Computed values

* monoclinic Ca2La2N3 in C2/m: r2SCAN formation energy relative to the convex hull 18 meV per atom, E_coh 5.01 eV atom⁻¹, calculated density 4.70 g cm⁻³
* tetragonal BiIn6Sn in P4/mmm: r2SCAN formation energy relative to the convex hull 86 meV per atom